DFT results

Calculations on the reaction Hf(Me2amd)2* + H(Me2amd)(g) → Hf(Me2amd)3* + H* (on O) (Me2amd = N,N'-dimethylacetamidinate) at a top Hf atom (originally bonded to 5 O) on bare amorphous HfO$_2$ surface (surface area of 1.19 nm² per cell) with ωB97M-V//r2SCAN+rVV10 (remark: not checked against measurements; a state may be metastable; crowded by its periodic images; one patch of a glass that a learned potential made; the last uptake includes an O atom's return to its site) yield a reaction energy of ligand uptake of -1.07 eV.
With rev-vdW-DF2//r2SCAN+rVV10, we obtain for the reaction Hf(HCOO)* + HCOOH(g) → Hf(HCOO)2* + H* (on O) at a top Hf atom (originally bonded to 6 O) on clean monoclinic HfO$_2$($\bar{1}$11) surface (surface area of 1.31 nm² per cell) (remark: not checked against measurements; a state may be metastable) a reaction energy of ligand uptake of -1.65 eV.
With r2SCAN+rVV10, we obtain for the reaction Al(Me2amd)2* + F* + H(Me2amd)(g) → Al(Me2amd)3* + HF(g) (Me2amd = N,N'-dimethylacetamidinate) at a top Al atom (originally bonded to 2 O and 2 F) on a-Al$_2$O$_3$ with an areal fluorine density of 7.2×10¹⁴ cm⁻² (surface area of 1.11 nm² per cell) (remark: not checked against measurements; crowded by its periodic images; one patch of a glass that a learned potential made; the surface is metastable, as it has a lower form) a reaction energy of ligand uptake of 0.86 eV.
With ωB97M-V//r2SCAN+rVV10, we obtain for the reaction Al* + F* + Hhfac(g) → Al(hfac)* + HF(g) at a top Al atom (originally bonded to 5 F) on α-AlF$_3$(01$\bar{1}$2) at its fivefold-coordinated site (surface area of 1.92 nm² per cell) (remark: not checked against measurements) a reaction energy of ligand uptake of -1.21 eV.
With rev-vdW-DF2//r2SCAN+rVV10, we obtain for the reaction HfH2* + F* + H2(g) → HfH3* + HF(g) at a top Hf atom (originally bonded to 6 F) on HfF$_4$ (100) (surface area of 1.52 nm² per cell) (remark: not checked against measurements) a reaction energy of ligand uptake of 2.07 eV.
Calculations on the reaction In* + H(Me2amd)(g) → In(Me2amd)* + H* (on O) (Me2amd = N,N'-dimethylacetamidinate) at a top In atom (originally bonded to 5 O) on clean In$_2$O$_3$(111) surface of the bixbyite phase (surface area of 1.78 nm² per cell) with HSE06-D3(BJ)//r2SCAN+rVV10 (remark: not checked against measurements) yield a reaction energy of ligand uptake of -1.86 eV.
With ωB97M-V//r2SCAN+rVV10, we obtain for the reaction Zr* + F* + SiCl4(g) → ZrCl* + SiFCl3(g) at a top Zr atom (originally bonded to 6 F) on β-ZrF4(100) (1.54 nm² cell) (remark: not checked against measurements) a reaction energy of ligand uptake of -0.25 eV.
Calculations on the reaction HfBr2* + F* + SiBr4(g) → HfBr3* + SiFBr3(g) at the added Hf atom (originally bonded to 6 F) on HfF4(100) with one added HfF4 unit (1.52 nm² cell) with ωB97M-V//r2SCAN+rVV10 (remark: not checked against measurements) yield a reaction energy of ligand uptake of -0.25 eV.
Calculations on the reaction Al(CO)* + CO(g) → Al(CO)2* at a top Al atom (originally bonded to 4 F and 2 O) on AlOF in the amorphous phase (for a reconstructed variant of the surface, lateral cell area 1.39 nm²) with rev-vdW-DF2//r2SCAN+rVV10 (remark: not checked against measurements; a state may be metastable; one site of one small amorphous model) yield a reaction energy of ligand uptake of 1.05 eV.
Calculations on the reaction Ag* + Cl* + CF3COOH(g) → Ag(CF3COO)* + HCl(g) at a top Ag atom (originally bonded to 4 Cl) on AgCl (100) (surface area of 1.81 nm² per cell) with ωB97M-V//r2SCAN+rVV10 (remark: not checked against measurements; the whole slab distorted, so it may not be the real surface) yield a reaction energy of ligand uptake of 0.82 eV.
Calculations on the reaction Zr* + H(Me2amd)(g) → Zr(Me2amd)* + H* (on O) (Me2amd = N,N'-dimethylacetamidinate) at a top Zr atom (originally bonded to 6 O) on clean monoclinic ZrO$_2$($\bar{1}$11) surface (surface area of 1.33 nm² per cell) with rev-vdW-DF2//r2SCAN+rVV10 (remark: not checked against measurements) yield a reaction energy of ligand uptake of -1.75 eV.
With ωB97M-V//r2SCAN+rVV10, we obtain for the reaction Y* + Hhfac(g) → Y(hfac)* + H* (on O) at a top Y atom (originally bonded to 5 O) on bare bixbyite Y2O3(111) (1.94 nm² cell) (remark: not checked against measurements; a state may be metastable) a reaction energy of ligand uptake of -3.88 eV.
With rev-vdW-DF2//r2SCAN+rVV10, we obtain for the reaction Ga* + PMe3(g) → Ga(PMe3)* at a top Ga atom (originally bonded to 3 F and 2 O) on surface-fluorinated β-Ga$_2$O$_3$(010), 11.6 F nm⁻² (surface area of 1.37 nm² per cell) (remark: not checked against measurements; the surface is metastable, as it has a lower form) a reaction energy of ligand uptake of -2.26 eV.
Calculations on the reaction Zn(acnac)* + Hacnac(g) → Zn(acnac)2* + H* (on O) (acnac = 4-iminopent-2-en-2-olate) at a top Zn atom (originally bonded to 3 O) on adsorbate-free wurtzite ZnO(10$\bar{1}$0) (surface area of 1.34 nm² per cell) with ωB97M-V//r2SCAN+rVV10 (remark: not checked against measurements; a state may be metastable; crowded by its periodic images) yield a reaction energy of ligand uptake of -2.17 eV.
With RPBE//r2SCAN+rVV10, we obtain for the reaction Ga(hfac)2* + F* + Hhfac(g) → Ga(hfac)3* + HF(g) at a top Ga atom (originally bonded to 5 F) on GaF$_3$(01$\bar{1}$2), fivefold site (surface area of 2.01 nm² per cell) (remark: not checked against measurements; a state may be metastable; crowded by its periodic images) a reaction energy of ligand uptake of 1.49 eV.
With RPBE//r2SCAN+rVV10, we obtain for the reaction NiH* + Cl* + H2(g) → NiH2* + HCl(g) at a top Ni atom (originally bonded to 5 Cl) on NiCl2(10-14) (1.44 nm² cell) (remark: not checked against measurements; a state may be metastable; includes a rearrangement of the surface) a reaction energy of ligand uptake of 0.16 eV.
With rev-vdW-DF2//r2SCAN+rVV10, we obtain for the reaction Co* + CO(g) → Co(CO)* at a top Co atom (originally bonded to 5 Cl) on CoCl$_2$ (10$\bar{1}$4) (surface area of 1.49 nm² per cell) (remark: not checked against measurements; another spin state is close in energy) a reaction energy of ligand uptake of -0.68 eV.
Calculations on the reaction Ti* + HCOOH(g) → Ti(HCOO)* + H* (on O) at a top Ti atom (originally bonded to 5 O) on (110) face of rutile TiO$_2$ without adsorbates (surface area of 1.15 nm² per cell) with rev-vdW-DF2//r2SCAN+rVV10 (remark: not checked against measurements; sensitive to the slab's thickness) yield a reaction energy of ligand uptake of -1.87 eV.